DFT results

| crystal | functional | ΔEv (CaF2 relative to KF) [eV] | ΔEc (CaF2 relative to KF) [eV] |
|---|---|---|---|
| CaF2 (110)/KF (100) heterojunction | r2SCAN+rVV10 with HSE06 band edges | 0.143 | 1.24 |